According to HSE06-D3(BJ)//r2SCAN+rVV10 with a CCSD(T) cluster correction, the etch step (*O)2SiF2 + HF(g) + HF(g) → (*O)SiF3 + *OH + HF(g) (HF breaking the Si-O back bond, with a second HF as the proton's relay; once the site has reacted with 1 HF) on α-quartz SiO2(10-10) with 7.6 vicinal silanols per 100 Å² (computational cell spanning 1.31 nm² in the surface plane) (remark: not checked against measurements) has an energy of co-adsorption of both molecules prior to reaction (exothermic negative) of -1.18 eV, a ΣE(isolated products) − ΣE(isolated reactants) of 0.11 eV and a ΔE (separated reactants → adsorbed products) of -0.12 eV.
At the HSE06-D3(BJ)//r2SCAN+rVV10 with a ωB97M-V cluster correction level, the etch step (*Ge)2(*GeH)Ge(OH) + H2O(g) + H2O(g) → (*Ge)2Ge(OH)2 + *GeH2 + H2O(g) (H2O breaking the Ge-Ge dimer bond, with a second H2O as the proton's relay) on Ge(100)-(2×1) surface with one OH and one H per dimer (all OH on the same side of the dimer row) (Ge centre, initial d(Ge–O) = 1.80 Å, d(Ge–Ge) = 2.44, 2.45, 2.51 Å, breaking the bond initially 2.51 Å long, 1.28 nm² cell) (remark: not checked against measurements) shows an energy of co-adsorption of both molecules prior to reaction (exothermic negative) of -1.31 eV, a ΣE(isolated products) − ΣE(isolated reactants) of -0.18 eV, a ΔE (separated reactants → adsorbed products) of -0.72 eV and a desorption energy E_des of the volatile product of 0.54 eV.
According to rev-vdW-DF2//r2SCAN+rVV10, the etch step (*N)2(*NH)Si(NH2) + HF(g) + H2O(g) → (*N)2(*NH)SiF + H2O(g) + NH3(g) (HF replacing NH2, with H2O as the proton's relay) on β-phase Si3N4(0001) with mixed surface termination, 6.0 NH2 plus 6.0 NH per nm² (simulation cell with a 1.50 nm² cross-section parallel to the surface) (remark: not checked against measurements) has an E_ads of both molecules together before reaction (negative if bound) of -1.36 eV, an energy change of reaction, separated reactants to products after desorption of -0.95 eV, a ΔE_rxn (separated reactants → adsorbed products, before desorption) of -1.75 eV and an E_des,total (both gaseous products) of 0.81 eV.
At the RPBE//r2SCAN+rVV10 level, the etch step (*Ge)2(*GeH)Si(OH) + HF(g) + HF(g) → (*Ge)2SiF(OH) + *GeH2 + HF(g) (HF breaking the Si-Ge dimer bond, with a second HF as the proton's relay) on Si0.5Ge0.5(100), with OH on each dimer's Si and H on its Ge, on alternate sides of the row (at the Si that starts bonded to O at 1.66, Ge at 2.39, Ge at 2.39 and Ge at 2.46 Å, whose 2.46 Å bond breaks, 1.22 nm² cell) (remark: not checked against measurements; one random arrangement of the alloy) shows an energy of co-adsorption of both molecules prior to reaction (exothermic negative) of -0.65 eV, a ΣE(isolated products) − ΣE(isolated reactants) of -0.76 eV, an energy of the separated products relative to the separated reactants for the best site found of -0.85 eV, a ΔE (separated reactants → adsorbed products) of -0.96 eV and a desorption energy E_des of the volatile product of 0.20 eV.